ScAl5N6 in P3m1, no. 156, +1.5% biaxial strain in the (0001) plane by r2SCAN meta-GGA => strain normal to the (0001) plane -1.040 %
zinc sulphide in P63mc, no. 186, +3% biaxial strain in the (0001) plane by PBEsol0 => calculated smallest direct gap 3.545 eV [experiment: unstrained ZnS (sphalerite, F-43m): band gap = 3.6 eV]
NbRuSi in P-6m2, no. 187 by HSE06 hybrid DFT => density of states within about 0.2 eV of the Fermi level 0.373 states/eV per atom, mean Fermi velocity 7.183 10⁵ m/s, shear modulus (Hill average) 100.7 GPa, Young's modulus (Hill average) 266.1 GPa, elastic constant C11 438.1 GPa, elastic constant C12 253.1 GPa
CaSb2TiO6 in R3, no. 146 by PBEsol+U => volume 13.9 Å³ per atom
Y2Ag4Ga3Si in Amm2, no. 38 by DFT (PBEsol) => energy of formation -0.44 eV per atom
Al4BAs3Sb2 in Cm by HSE06 hybrid DFT => mean electron mass 0.29 electron masses
W3Ta4Mo5 in Imm2, no. 44 by DFT (PBEsol) => calculated band gap 0.00 eV
InGa3P2Sb2 in P3m1, no. 156, +3% biaxial strain in the (0001) plane by r2SCAN meta-GGA => lowest optical phonon at the zone centre (negative if imaginary) 40.32 cm⁻¹
CsRb2ReO4 in I-4, no. 82, +2.4% biaxial strain in the (001) plane by r2SCAN meta-GGA => lowest optical phonon at the zone centre (negative if imaginary) 58.88 cm⁻¹, mean electronic relative permittivity 3.033, long-wavelength refractive index (mean over directions) 1.742, birefringence (extraordinary less ordinary index) -0.055
Ti4NbVSi4 in P4/m by AM05 => volume 14.6 Å³ per atom
SnIrF6 in R-3, no. 148 by SevenNet-l3i5 (machine-learned potential) => elastic constant C44 13.55 GPa, Poisson's ratio (Hill average) 0.232, longitudinal speed of sound in a polycrystal 2.185 km/s, transverse speed of sound in a polycrystal 1.290 km/s, elastic Debye temperature 165.2 K
Ag3SbS2TeSe in P1 by HSE06 hybrid DFT => calculated band gap 0.85 eV